DFT results

r2SCAN gives the (11-20) surface of SnGe3C2 [P3m1] (7.2 Å film) a surface energy σ of 1.0 J/m2. LDA gives tetragonal Cu4Rh3(1 1 0) surface [I4/mmm] (9.4 Å thin film) (remark: doubtful: it includes the strain energy of another functional's geometry) a surface energy σ of 2.7 J/m2.